Simulation summary

Task: estimate the r2SCAN+rVV10 with HSE06 band edges result for a Mg2Si (111)/Na2S (111) stack.
Answer: Ev(Mg2Si) - Ev(Na2S) 2.84 eV and Ec(Mg2Si) - Ec(Na2S) -0.204 eV

Task: estimate the r2SCAN+rVV10 with HSE06 band edges result for a Ba2TiO4 (001)/HgCdO2 (11-1) stack.
Answer: Ev(Ba2TiO4) - Ev(HgCdO2) -0.316 eV and Ec(Ba2TiO4) - Ec(HgCdO2) 3.60 eV

Q: What does r2SCAN+rVV10 give for Ge2ON2 (110) deposited on rhombohedral Al2O3 (11-23), lattice match 2?
A: The work of separation per unit area is 1.96 J/m^2, the shortest nearest-neighbour distance across the interface is 1.78 angstrom and the interface dipole potential step ΔV is 1.03 eV.

Q: What does HSE06 + SOC give for a Si0.53125Ge0.46875/Si0.125Ge0.875 heterostructure, pseudomorphic on Ge(001)?
A: The Ec(Si0.125Ge0.875) - Ec(Si0.53125Ge0.46875) is 0.390 eV, the Ev(Si0.53125Ge0.46875) - Ev(Si0.125Ge0.875) is -0.224 eV, the calculated band gap Eg of Si0.53125Ge0.46875 is 0.646 eV and the calculated band gap Eg of Si0.125Ge0.875 is 0.811 eV.

Task: estimate the r2SCAN meta-GGA result for ZrO2 with a Ta3Hf metal gate (remark: a learned potential made the glass).
Answer: Φm,vac (separated metal slab) 3.78 eV and unrelaxed interfacial separation energy per unit area 3.85 J/m^2

Q: What does r2SCAN+rVV10 give for RuO2 (100) deposited on PtSe2 (0001), lattice match 2?
A: The work of separation per unit area is 0.442 J/m^2, the shortest nearest-neighbour distance across the interface is 2.76 angstrom and the junction contact potential is 0.832 eV.

Task: estimate the r2SCAN+rVV10 result for AgBr (100) deposited on SrSnO3 (010).
Answer: work of separation per unit area 1.14 J/m^2, shortest nearest-neighbour distance across the interface 2.36 angstrom and interface dipole potential step ΔV 0.476 eV

Q: What does r2SCAN+rVV10 give for P21/m Ta2Se3(10-1) on Pca21 HfO2(100), fit 2?
A: The shortest nearest-neighbour distance across the interface is 2.95 angstrom and the interface dipole potential step ΔV is -0.298 eV.

Task: estimate the r2SCAN+rVV10 result for I-42m Cu2CdSiTe4(001) on Pm-3m BaSnO3(100).
Answer: work of separation per unit area 0.853 J/m^2, shortest nearest-neighbour distance across the interface 1.94 angstrom and interface dipole potential step ΔV -0.477 eV

Task: estimate the HSE06 + SOC result for a GaAs/Al0.4375Ga0.5625As heterostructure, pseudomorphic on AlAs0.9375P0.0625(001).
Answer: Ec(Al0.4375Ga0.5625As) - Ec(GaAs) 0.358 eV, Ev(GaAs) - Ev(Al0.4375Ga0.5625As) 0.256 eV, calculated band gap Eg of GaAs 1.30 eV and calculated band gap Eg of Al0.4375Ga0.5625As 1.91 eV

Task: estimate the r2SCAN+rVV10 result for BaSrTi2O6 (110) [perovskite (100)] deposited on Cu2ZnGeSe4 (001).
Answer: work of separation per unit area 0.923 J/m^2, shortest nearest-neighbour distance across the interface 1.91 angstrom and interface dipole potential step ΔV 0.202 eV

Task: estimate the HSE06 hybrid DFT result for calcium-ferrite-type CaGa2O4 (Pnma).
Answer: min[E_CB2(k) − E_CB1(k)] for k near the CBM (HSE06, up to 5 eV) 1.36 eV

Task: estimate the HSE06 with r2SCAN's spin-orbit shift result for PtSSe/MoSeS bilayer.
Answer: calculated band gap Eg of MoSeS 1.94 eV and calculated band gap Eg of PtSSe 2.11 eV

Q: What does r2SCAN+rVV10 with HSE06 band edges give for Pn-3m SiC2N4(100) on P2/c YTaO4(11-1)?
A: The Ev(SiC2N4) - Ev(YTaO4) is 1.07 eV and the Ec(SiC2N4) - Ec(YTaO4) is 0.996 eV.

Task: estimate the r2SCAN+rVV10 result for the Ag (111)–polar orthorhombic hafnia-structured ZrO2 (110) interface (remark: this method failed a lab check: a work of adhesion's change between two substrates).
Answer: interface separation energy 0.980 J/m^2, interfacial work of adhesion (bounded above by 2γ of the metal) 0.978 J/m^2 and contact angle (CA) 102 deg
In the lab, Ag on ZrO2 shows a work of adhesion of 0.43 J/m² (liquid metal).

Q: What does r2SCAN+rVV10 give for PrH2 (111) deposited on Bi2Te3 (0001) (remark: this method failed a lab check: work of separation)?
A: The work of separation per unit area is 0.787 J/m^2.